DFT (PBE) predicts that the (100) surface of KAlF4 [I-4m2] (14.6 Å film) has an electron affinity of 2.76 eV. DFT (PBEsol) predicts that SnGe3(11-20) surface [R3m] (4.2 Å slab, dangling bonds saturated with H) has an electron affinity of 3.28 eV. r2SCAN+rVV10 gives the (11-20) surface of KBiS2 [R-3m] (12.3 Å film) an electron affinity of 2.50 eV. r2SCAN meta-GGA predicts that the (11-20) surface of NbSi2C3 [P3m1] (6.3 Å film) has an electron affinity of 4.09 eV. WC predicts that WZ aluminium arsenide(10-10) surface (t_film = 10.4 Å) has an electron affinity of 3.88 eV. When AlAs (F-43m) is measured, the electron affinity is 3.5 eV (300 K). DFT (PBE) predicts that a two-dimensional crystal of Sb8Te3S9 (remark: doubtful) has an electron affinity of 4.39 eV. optB88-vdW predicts that a two-dimensional crystal of Janus SnSSe (2-layer slab) (remark: doubtful) has an electron affinity of 5.82 eV. HSE06 hybrid DFT predicts that InAl2AsSb2(11-20) surface [P3m1] (t_film = 6.6 Å) has an electron affinity of 4.58 eV.